According to DFT-r2SCAN, pyrite-type NiSe2 [Pa-3, #205] has a Pugh ratio (K/G) of 1.39, a speed of longitudinal sound waves of 4.79 km/s, a transverse sound velocity of 2.90 km/s, a mean acoustic wave velocity of 3.21 km/s, a T_Debye of 362 K and an amorphous limit of the lattice thermal conductivity of 0.85 W/m-K. In the lab, NiSe2 (Pa-3) shows a Debye temperature of 297 K (calorimetric).

According to DFT-r2SCAN, Hf2NiZn [P4/mmm] has a plasma energy ħω_p of 3.35 eV, a r.m.s. Fermi speed of 3.24 ×10⁵ m/s, a ρλ of 15.6 ×10⁻¹⁶ Ω m², a lowest free-carrier plasma energy of 2.41 eV, a maximum plasma frequency of 3.73 eV and a resistivity–mean free path product along the best axis of 12.5 ×10⁻¹⁶ Ω m².

According to DFT-r2SCAN, Cu3NaF7 [C2/c, #15] has a shortest Cu–F distance of 1.86 angstrom and a shortest Na–F distance of 2.34 angstrom.

According to DFT-r2SCAN, Al3La2Ge [Pmm2, #25] has an E_f of -0.7 eV/atom.